| compound | space group | case | method | calculated minimum direct energy gap [eV] | measured |
|---|---|---|---|---|---|
| α-magnesium orthosilicate | - | - | RPBE | 4.63 | band gap 8.7 eV (forsterite, 300 K, normal-incidence specular reflectance) |
| farringtonite trimagnesium phosphate | #14 | - | vdW-DF-cx | 5.33 | - |
| tetragonal lanthanum copper oxysulfide | #129 | on the r2SCAN structure | r2SCAN0 | 3.84 | band gap 3.1 eV (ZrCuSiAs type) |
| rock-salt rubidium chloride | - | - | PBE0 | 6.93 | band gap 8.2 eV (NaCl type) |